DFT results

## c-BN, V_B defect, charge 0, spin 3/2, about Td symmetry, nucleus: B with 4 N at 1.52 to 1.58 Å, 1.52 Å from the atom with the most spin, mean of 12 alike
r²SCAN on HSE06 geometries results
remark: the sign means little, as η is near 1
¹¹B nuclear quadrupole coupling eQV_zz/h: -0.35 MHz